Calculated properties

[ωB97X-D3(BJ)] saddle point for the gas-phase Ta(CH3)2(NH2)Cl2 + NH3 → Ta(CH3)(NH2)2Cl2 + CH4 protonolysis reaction, on the singlet potential energy surface: incipient H–C bond distance = 1.41 angstrom, Mayer bond order between the bond-forming H and C atoms = 0.45
[ωB97X-D3(BJ)] transition state of the gas-phase protolysis Pt(CH3)(cod)Cl + HCl → Pt(cod)Cl2 + CH4, singlet path; cod: 1,5-cyclooctadiene: incipient H–C bond distance = 1.31 angstrom, Mayer bond order between the bond-forming H and C atoms = 0.48
[ωB97X-D3(BJ)] saddle point for the gas-phase Al(C2H5)2(NH2) + NH3 → Al(C2H5)(NH2)2 + C2H6 protonolysis reaction, on the singlet potential energy surface: incipient H–C bond distance = 1.45 angstrom, Mayer bond order between the bond-forming H and C atoms = 0.38
[ωB97X-D3(BJ)] product complex of the gas-phase protolysis Co(EtCp)2 + N2H4 → Co(NH2NH)(EtCp) + EtCpH, doublet; EtCpH: 1-ethylcyclopentadiene: H–C separation for the bond created by the reaction = 1.11 angstrom, H-C Mayer bond order (bond formed by the reaction) = 0.90
[ωB97X-D3(BJ)] gas-phase silylation MoH2(EtCp)2 + SiH4 → MoH2(EtCp)(SiH3) + EtCpH, EtCpH: 1-ethylcyclopentadiene: H-C bond length in the second product (bond formed by the reaction) = 1.11 angstrom, BO_Mayer(H–C) of the new bond in product 2 = 0.92
[ωB97X-D3(BJ)] reactant complex of the gas-phase protolysis Al(CH3CH(CH3)O)(CH3)2 + CH3CH2OH → Al(CH3CH(CH3)O)(CH3CH2O)(CH3) + CH4, singlet spin state: H–C separation for the bond created by the reaction = 3.52 angstrom, H-C Mayer bond order (bond formed by the reaction) = 0.00
[ωB97X-D3(BJ)] transition state of the gas-phase protolysis Ni(CH2CHCH2)Cp + CH3CH(CH3)OH → Ni(CH3CH(CH3)O)Cp + CH3CHCH2, triplet pathway: incipient H–C bond distance = 1.41 angstrom, Mayer bond order between the bond-forming H and C atoms = 0.52
[ωB97X-D3(BJ)] transition state of the gas-phase protolysis MoCp2Cl2 + HCOOH → Mo(HCOO)CpCl2 + CpH, triplet pathway: incipient H–C bond distance = 1.38 angstrom, Mayer bond order between the bond-forming H and C atoms = 0.47